DFT results

We ran r2SCAN on NiIn2 (space group Fm-3m) and found that its relative increase in electrical resistivity with temperature at room temperature is 0.35 % per K, its ρ(77 K) is 0.86 μΩ-cm, its 8 nm wire resistivity at room temperature along the best of three axes is 15 μΩ-cm, its current-weighted electron mean free path at room temperature is 18 nm, its Drude lifetime τD at room temperature is 17 fs and its electronic heat conductivity λe at room temperature by the Wiedemann–Franz–Lorenz law is 150 W/(m·K).
When electrons as charge carriers in AgZn2AlS4 (space group I-42m) is calculated with HSE06 with spin–orbit coupling, the Seebeck coefficient α for a doping density of 1e+18/cm³ at room temperature is -300 μV K⁻¹, the Seebeck coefficient α for a doping density of 1e+19/cm³ at room temperature is -126 μV K⁻¹ and the Seebeck coefficient α for a doping density of 1e+20/cm³ at room temperature is -33 μV K⁻¹.
When Sr3FeO4F (space group I4/mcm) is calculated with r2SCAN+U (remark: without LO-TO splitting), the highest-frequency Γ mode without LO–TO splitting is 679 1/cm.
When magnesium fluorosulfate (MgS2O6F2) (space group P-3) is calculated with r2SCAN+rVV10, the maximum phonon wavenumber is 1371 1/cm, the frequency of the uppermost LO branch as q → 0 is 1371 1/cm, the DOS-weighted average phonon frequency ωav is 514 1/cm, the Debye temperature from the mean lattice vibrational frequency is 986 K, the largest gap in the phonon spectrum is 246 1/cm and the zero-point vibrational energy (ZPVE) is 95.6 meV per atom.
When Sr4Sn4O11 (space group P1) is calculated with r2SCAN, the most intense Raman peak is 507 1/cm, the Raman peak area percent (strongest line) is 20, the Raman efficiency (strongest line) is 7900 ×10⁻⁹ per cm per sr, the sum of the scattering efficiencies of all Raman lines is 40000 ×10⁻⁹ per cm per sr and the mean ε∞ is 5.06.
We ran r2SCAN on YMg2Ni9 (space group R-3m) and found that its percent expansion of the a axis for 1% volume expansion is 0.34 and its linear strain along c (%) per 1% increase in volume is 0.31.
We ran r2SCAN with spin–orbit coupling on electrons as charge carriers in ScGeSe3 (space group Cmc2_1) (remark: The undoped crystal's own electrons and holes change the coefficient by 10 μV/K or more up to 10²¹ per cm³ at 300 K, up to 10²¹ at 600 K and up to 10²¹ at 900 K, and the second set's often at heavier doping and lower temperature too. Those values, of which some even have their sign reversed, hang on the overlap, and on giving electrons and holes the same relaxation time. r2SCAN can close a real gap. HSE06 gives these bands no gap) and found that its Seebeck coefficient α for a doping density of 1e+18/cm³ at 600 K is 0 μV K⁻¹, its Seebeck coefficient α for a doping density of 1e+19/cm³ at 600 K is 0 μV K⁻¹, its Seebeck coefficient α for a doping density of 1e+20/cm³ at 600 K is 0 μV K⁻¹ and its Seebeck coefficient α for a doping density of 1e+21/cm³ at 600 K is 1 μV K⁻¹.
When Ag2CdSnS4 (space group Pc) is calculated with r2SCAN (remark: signs depend on the cell's orientation), the nonlinear optical coefficient d11 is 26.0 pm/V, the nonlinear optical coefficient d31 is 10.2 pm/V, the nonlinear optical coefficient d32 is -10.0 pm/V, the nonlinear optical coefficient d12 is -9.15 pm/V, the nonlinear optical coefficient d13 is -5.28 pm/V and the nonlinear optical coefficient d33 is 3.72 pm/V.
We ran r2SCAN on Zr4NiP (space group P4/mcc) and found that its relative increase in electrical resistivity with temperature at room temperature is 0.36 % per K, its ρ(77 K) is 14 μΩ-cm, its 8 nm wire resistivity at room temperature along the best of three axes is 81 μΩ-cm, its current-weighted electron mean free path at room temperature is 2.4 nm, its Drude lifetime τD at room temperature is 7.2 fs and its electronic heat conductivity λe at room temperature by the Wiedemann–Franz–Lorenz law is 8.2 W/(m·K).
We ran r2SCAN on SrCaSn (space group Pnma) (at T = 600 K) and found that its frequency ω at which the normalized cumulative κL of 100 nm grains reaches 50% is 45 1/cm and its frequency ω at which the normalized cumulative κL of 100 nm grains reaches 90% is 83 1/cm.
We ran r2SCAN on orthorhombic ZnGeN2 (space group Pna21) and found that its average on-site force constant of Zn is 163 N/m, its average on-site force constant of Ge is 449 N/m and its average on-site force constant of N is 313 N/m.
When IrGa2 (space group Cmcm) is calculated with HSE06 with spin–orbit coupling, the Seebeck tensor component Scc at room temperature without doping is 3 μV K⁻¹, the Seebeck tensor component Scc at 600 K without doping is 7 μV K⁻¹ and the Seebeck tensor component Scc at 900 K without doping is 9 μV K⁻¹.
We ran HSE06 with spin–orbit coupling on electrons in ZnInAlO4 (space group Cmcm) and found that its Seebeck coefficient α for a doping density of 1e+18/cm³ at 600 K is -426 μV K⁻¹, its Seebeck coefficient α for a doping density of 1e+19/cm³ at 600 K is -234 μV K⁻¹ and its Seebeck coefficient α for a doping density of 1e+20/cm³ at 600 K is -81 μV K⁻¹.
We ran r2SCAN+rVV10 and r2SCAN on Mg3Te2Se (space group Cc) and found that its elastic stiffness C46 is -6.0 GPa.
When Mg2ZnP2 (space group P3m1) (at T = 300 K) is calculated with r2SCAN, the lattice thermal conductivity (κl) along [100] is 2.3 W/(m·K), the phonon thermal conductivity along b is 2.3 W/(m·K) and the κL along c is 1.4 W/(m·K).
When SrCaHf2O6 (space group Imm2) is calculated with r2SCAN (remark: signs depend on the cell's orientation), the nonlinear optical coefficient d33 is -1.31 pm/V, the nonlinear optical coefficient d31 is 0.63 pm/V and the nonlinear optical coefficient d32 is 0.41 pm/V.